Compound & Case & Functional & Remark & Frenkel-Kontorova shear soliton energy [eV/nm] & Tensile-type domain boundary energy (Frenkel-Kontorova) [eV/nm] & Tensile domain wall width (Frenkel-Kontorova model) [nm] \\
\hline
a parallel bilayer of boron phosphide sliding from Ab Bc to Ab Ca stacking & sites lettered from the bottom, anions in capitals & LDA & not checked against measurements & 0.826 & 1.385 & 7.53 \\
bilayer of α-In$_2$Se$_3$-type Al$_2$Se$_3$ (fourfold side down) on α-In$_2$Se$_3$-type Al$_2$Se$_3$ (fourfold side up) sliding from AcBbA BcCaB to AcBbA CaAbC stacking & site order: bottom to top, uppercase = anion & LDA & not checked against measurements & 0.697 & 1.184 & 8.23 \\
bilayer of H-MoSTe (Te-Mo-S from the bottom) on H-MoSTe (S-Mo-Te from the bottom) sliding from AbA BcB to AbA CaC stacking & site order: bottom to top, uppercase = anion & LDA & not checked against measurements & 0.922 & 1.464 & 6.25 \\
180°-twisted (antiparallel) CdCl$_2$ bilayer whose stacking slides from AbC AcB to AbC BaC & site order: bottom to top, uppercase = anion & rev-vdW-DF2 & not checked against measurements & 0.379 & 0.654 & 4.75 \\
bilayer WSSe along the AbA BcB → AbA CaC sliding path (bottom layer S-W-Se, top layer Se-W-S, read upward) & vertical pressure P$_z$ = 1 GPa, site labels in bottom-up order, uppercase anions & rev-vdW-DF2 & not checked against measurements; sensitive to the choice of valence shells & 1.102 & 1.734 & 5.75 \\